Computed values

Calculations on KBaSr3MgSbTe4 (P4/nmm) (temperature: 300) with Boltzmann equation in PET-MAD, on a structure that the potential relaxed and DFT didn't yield a fractional contribution of the wave-like channel to κph at T = 300 K from the BTE using a machine-learning potential (MLP) of 4.62 %, a relative weight of the four-phonon channel in the scattering of phonons that carry heat, from MLIP-based Boltzmann transport at 300 K of 12.7 %, a mean free path above which phonons carry half of the heat at 300 K (Boltzmann transport, machine-learned potential) of 24.4 nm, a 300 K lattice thermal conductivity (LTC) along a from the Peierls–Boltzmann equation using a machine-learned potential of 4.96 W m-1 K-1, a lattice thermal conductivity κb at 300 K from BTE calculations with an ML potential of 4.96 W m-1 K-1 and a lattice contribution to the c-axis thermal conductivity at 300 K from Boltzmann transport theory with a machine learning potential (MLP) of 2.13 W m-1 K-1.
Calculations on AuGaO2 (P63/mmc) with r2SCAN+rVV10 yield a cell volume per atom of 11.9 Å³ per atom.
With r²SCAN, we obtain for Li2PdPtBe4 (P4/mmm) a calculated density of 6.85 g/cc, an energy relative to competing phases of 64 meV per atom, an atomization energy per atom of 3.92 eV/atom and a total density of states (TDOS) at EF of 0.29 per eV per atom.
With r2SCAN+U with independent particles and r2SCAN+U's gap, at long wavelengths, we obtain for trirutile WV2O6 an IPA birefringence Δn(0) in the static limit of 0.092 and a static refractive index in the independent-particle approximation of 2.79.
Calculations on AsP7 (#6) with HSE yield a computed smallest valence-to-conduction band separation at the same k-point of 0.79 eV and a calculated density of 2.84 g/cc.
Calculations on chalcopyrite AlInAs2 with HSE yield a cell volume per atom of 25.4 Å³ per atom.
Calculations on SnGeO4 (#65) with HSE yield a computed smallest valence-to-conduction band separation at the same k-point of 3.06 eV, a computed band-gap energy (incl. SOC) of 3.06 eV, a calculated density of 6.66 g/cc and an energy relative to competing phases of 51 meV per atom.
With r2SCAN+DMFT at 600 K with J = 1.1 eV and a fixed double counting, we obtain for SrMn2GaAs3 (R3m) (j: 1.1, double counting: fixed, bands: r2scan, kelvin: 600) a relative change in ρ at one-tenth of the assumed scattering rate of 87 %.
Calculations on Zr2Hf2AgLaSr2O12 (#1) (temperature: 300) with HSE yield a κL along c at 300 K (HSE06, phonon BTE) of 2.24 W m-1 K-1.
Calculations on Cu4MgLi7Ge3Si (#111) with r2SCAN+rVV10 yield a shear modulus G of 50 GPa and an E-modulus of 122 GPa.
With HSE, we obtain for Na2ZnNb4O8 (R-3m) a formation energy from the elements of -2.25 eV/atom.
Calculations on Ga3Pd2Y (#191) with r²SCAN yield a formation energy from the elements of -0.79 eV/atom.
Calculations on the (101) In4BeSe7 surface (#5) with r²SCAN yield an ionization energy of 6.37 eV.
Calculations on Tc4MoSi3 (#140) with r²SCAN yield a shear modulus G of 114 GPa and an E-modulus of 301 GPa.
With a learned potential, on a structure that the potential relaxed and DFT didn't, we obtain for ScGeSbTe4 (#62) a V_MLIP (MLIP-relaxed geometry, not DFT-relaxed) of 30.69 Å³ per atom, a MLIP formation energy (MLIP-relaxed structure, no DFT relaxation) of -0.536 eV/atom and a MLP-predicted formation energy with respect to competing phases for a structure relaxed by the MLP only, without DFT of 37 meV per atom.
With GGA-PBEsol, we obtain for ScHfZnGa3Al10 (P4mm) a cell volume per atom of 16.5 Å³ per atom.
Calculations on SnGeSeS (#11) with strained cells' levels (r2SCAN, without spin-orbit coupling) yield an electron deformation potential of 4.0 eV.
With GGA-PBEsol, we obtain for Ta3Ti3N7 (#1) a cell volume per atom of 10.3 Å³ per atom.
Calculations on Ga4NaK3O8 (#14) with r²SCAN yield a formation energy from the elements of -2.04 eV/atom.
With r²SCAN, we obtain for BiLa2OF (#119) a total magnetic moment per atom of 0.00 μB/atom.
With r2SCAN+rVV10, we obtain for B8 MgTe a calculated density of 4.85 g/cc, an energy relative to competing phases of 29 meV per atom and an atomization energy per atom of 3.15 eV/atom. Measurements on MgTe (phase not stated) find a cohesive energy of 132 kcal/mol (four-coordinate structure). Measurements on MgTe (wurtzite, P63mc) find a density of 3.85 g/cm³.
Calculations on Mg23Sr6Na (#225) with r²SCAN yield a calculated density of 2.16 g/cc, an energy relative to competing phases of 27 meV per atom, an atomization energy per atom of 1.76 eV/atom and a total density of states (TDOS) at EF of 0.53 per eV per atom.
Calculations on lithium niobite (NbLiO2) with an independent-particle absorption spectrum (r2SCAN, shifted to HSE06's gap) yield a computed optical absorption edge minus bandgap of 0.00 eV, an optical birefringence at 589 nm of 1.356 and a n(589 nm) of 3.13.
Calculations on Al7Ir8Mg (#166) with r²SCAN yield a total magnetic moment per atom of 0.00 μB/atom.
With r2SCANh, we obtain for Ba2LaAgTi4O12 (Amm2) a computed band-gap energy (incl. SOC) of 2.99 eV, a calculated density of 6.12 g/cc and an energy relative to competing phases of 31 meV per atom.
Calculations on Ga3PtIr (#116) with r2SCAN, with independent particles yield a 365 nm k value of the film of 2.52 and an index of refraction of the film at 365 nm of 3.47.
Calculations on Ti9Sc8ZnN18 (#12) with r²SCAN yield a polarization-dependent reflectance difference (633 nm) of 8 points, an average interband ε2 from 800 to 2500 nm of 9.2, a volume-normalized absorption cross-section of a small spherical particle in water, averaged over λ = 700–1350 nm of 23.4 μm² per μm³ and a volume-normalized absorption cross-section of a small spherical particle in water, averaged over λ = 400–700 nm of 14.0 μm² per μm³.
With r²SCAN, we obtain for LiH (#194) a total magnetic moment per atom of 0.00 μB/atom.
With r2SCAN+U, we obtain for MoSc3O6 (#148) a cell volume per atom of 12.1 Å³ per atom.
With r2SCAN+rVV10, we obtain for C29H4 (P-1) a shear modulus G of 110 GPa and an E-modulus of 263 GPa.
With r2SCAN, with independent particles, we obtain for Nb2B (#136) a 365 nm k value of the film of 2.61 and an index of refraction of the film at 365 nm of 3.27.
Calculations on ZnMg3Ge4As8 (#81) with r2SCAN+rVV10 yield a bulk modulus K of 64 GPa.